Computed values

monoclinic gallium sesquioxide, Au on the Ga site (Au_Ga), charge -1, spin 1/2, on the Ga site with 6 O at a mean 2.00 Å, about C1 symmetry
functional: r2SCAN on HSE06 geometries
net spin on all the Au atoms: 0.55 electrons
net spin on all the Ga atoms: 0.01 electrons
net spin on all the O atoms: 0.44 electrons

amorphous In2O3, reaction In-O + NH3 → In-NH2 + H-O of one molecule with one In-O bond, at one 2.24 Å bond picked as typical, with the attacked In bonded to 6 O, and the leaving O to 4 In at angles of 99°, 100° and 103° to the bond
functional: r2SCAN on r2SCAN+rVV10 geometries
remark: barely checked against measurements; a learned potential made the glass; other bonds change too; probably about 0.2 eV too low, to judge by coupled cluster on molecules; the search is unsure in glasses with a metal; the attacked bond doesn't fully break; includes a lasting rearrangement of the glass
transition-state energy (relative to the free gas and the empty glass): 3.19 eV

β-trisilicon tetranitride (No. 176), Ta on the Si site (Ta_Si), charge -1, atom: N with 2 Si at 1.66 to 1.69 Å and 1 Ta at 1.95 Å, 1.9 Å from the defect
functional: PBEsol ΔSCF on r2SCAN geometries
remark: such values missed their lab check; the ground state's spin is unsure
core-level N 1s binding-energy shift (relative to the same site in the perfect crystal): -1.51 eV
core-level N 1s binding-energy shift (relative to the mean over N's sites in the perfect crystal): -1.42 eV

HCN* dissociating to CH* + N* on Al/Cu-terminated θ-CuAl2(101)
functional: optB88-vdW//rev-vdW-DF2
remark: not checked against measurements; the surface itself rearranges
reaction energy (each species adsorbed separately): -0.65 eV

amorphous In-Ga-Zn-O (In:Ga:Zn = 10:1:1), O atom (bonded to 4 In; 3.69 Å from the defect) at an O vacancy (charge +2; the missing O was bonded to 4 In; nearest metals In at 2.1 Å, In at 2.2 Å, In at 2.5 Å, In at 2.6 Å and Zn at 3.4 Å)
functional: DFT-r2SCAN
remark: not checked against measurements; a learned potential made the glass; without the cell's charged background, about 0.2 eV higher per unit of positive charge; with the core hole its sign may differ
initial-state O 1s binding-energy shift (relative to its element's mean in the defect-free film): 0.06 eV
initial-state O 1s binding-energy shift (relative to the same atom without the defect): -0.14 eV

wurtzite zinc monoxide, Si–Cu defect pair (Si_Zn–Cu_Zn), in its lowest form at each charge
functional: DFT-r2SCAN
remark: not checked against measurements
lowest principal value of the elastic dipole (positive if it expands the crystal) (charge +2, Fermi level at the valence band top): -1.4 eV
middle principal value of the elastic dipole (positive if it expands the crystal) (charge +2, Fermi level at the valence band top): 2.9 eV
highest principal value of the elastic dipole (positive if it expands the crystal) (charge +2, Fermi level at the valence band top): 4.6 eV

monoclinic hafnium(IV) oxide, vacancy–Si defect pair (V_O–Si_Hf), on the O site with 3 Hf neighbours at a mean 2.08 Å, net spin 0 μB at charge -2 and 1 μB at charge -3, in a metastable form at charge -3
functional: DFT-HSE06
remark: it has rearranged away from the named sites; one charge is never the lowest (negative U); such barriers missed their lab check, and real ones can be far lower
classical capture barrier from the configuration-coordinate curves (electron capture at charge -2): 0.14 eV

A-type lanthanum sesquioxide, Zr–F defect pair (Zr_La–F_O), charge +1, spin 1/2, on the O site with 6 La at a mean 2.73 Å, about C1 symmetry, nucleus: O with 1 Zr at 2.14 Å and 3 La at 2.31 to 2.37 Å, 2.14 Å from the atom with the most spin
functional: PBEsol on HSE06 geometries
remark: the sign means little, as η is near 1
quadrupole coupling eQVzz/h of ¹⁷O: 1.02 MHz